First-principles data

PtPb4C4Sn (space group P3m1) by PET-OMat-S (machine-learned potential) => compression modulus 79 GPa
GeBi4Te7 (space group P-3m1), +6.75% [1-100]/[0001] shear strain by rev-vdW-DF2 => ΔE vs. the undeformed cell 15.71 meV per atom, shear stress τ 2.225 GPa
MgAl3B8 (magnesium aluminum boride) (space group C2/m) by PBEsol => ΔE vs. Pmmm order 4.073 meV per atom
Ti2SiGe (space group Pmmm) by r2SCAN => volume 15.2 Å^3/atom
PbGeCTe, sheet, -1% biaxial strain in its plane by PBE (remark: doubtful) => E_vac − EF 3.07 eV
Ga3YN4 (gallium yttrium nitride) (space group Cm) by GFN1-xTB (tight binding) (remark: doubtful: it relaxed to a cell whose proportions differ from the given one's by over 8%) => volume 11.4 Å^3/atom
Hf3Si3N8 (space group R3) by PBE => electron effective mass m* 0.91 m₀
Ga2AlNAs2 (space group I-4m2) by LDA => enthalpy of formation -0.32 eV per atom
Al2AsSb (space group P3m1), (0001) plane strained biaxially by -1% by PBEsol => volume 25.6 Å^3/atom
WZrTe4 (tungsten zirconium telluride) (space group P21/m) by optB88-vdW => enthalpy of formation -0.42 eV per atom
Ge2COS (space group Cc), +1.5% biaxial strain in the (001) plane by PBE => computed VBM–CBM gap 1.38 eV
Al3P2As (space group P3m1), -2.4% biaxial strain in the (0001) plane by HSE06@PBE => computed lowest direct band-gap energy E_dir 3.139 eV
infinite-layer CaCuO2 by PBEsol+D3(BJ) => density of states N(E) averaged over approximately EF ± 0.2 eV 0.172 states/eV per atom, average vF 6.757 10⁵ m/s
VPO5 (space group C2/m), +4.5% [010]/[100] shear strain by WC => harmonic mean of the directional hole effective masses 2.448 m₀
antiperovskite Mn4N (space group Pm-3m) by PBE (remark: doubtful) => density of states N(E) averaged over approximately EF ± 0.2 eV 1.002 states/eV per atom, spin polarisation of the electronic states near the Fermi level 57.19 %, highest spin moment of any atom 3.256 μB; vs experimental value: ordered moment = 3.85 μB (ε, for Mn, 77 K, corner site Mn I (0,0,0), neutron diffraction)
Sn3ZnO4 (tin zinc oxide) (space group R3m) by rev-vdW-DF2 => harmonic mean of the directional hole effective masses 1.537 m₀
SrPbHf2O6 (strontium lead hafnium oxide) (space group I4mm) by optB88-vdW => electron effective mass m* 0.42 m₀
PbGeMo2Te6 (space group R3), (0001) plane strained biaxially by +3% by LDA => magnetization M 0.38 μB per atom
Si5C4Ge (space group Cm), (001) plane strained biaxially by +2.4% by PBEsol (remark: doubtful) => ΔE vs. the undeformed cell 13.11 meV per atom
PbZrO3 (lead zirconium oxide) (space group I4/mcm) by PBEsol => electron effective mass m* 0.29 m₀
TaHf2NbSi4 (tantalum hafnium niobium silicide) (space group Pmmm) by MACE-MPA-0 (machine-learned potential) (remark: without LO-TO splitting) => ω_max(Γ) 373 cm-1
Nb2Cu intermetallic (space group P4/mmm) by PET-OMat-S (machine-learned potential) => G_VRH 29.74 GPa, Hill-averaged Young's modulus 83.50 GPa, elastic tensor component C11 191.7 GPa, elastic tensor component C12 116.1 GPa, elastic tensor component C13 132.4 GPa, elastic tensor component C33 158.9 GPa
face-centered cubic Ru by r2SCAN => density of states N(E) averaged over approximately EF ± 0.2 eV 1.048 states/eV per atom, average vF 7.062 10⁵ m/s
TaCr5N6 (space group P-6m2) by PET-OMat-S (machine-learned potential) => volume 8.6 Å^3/atom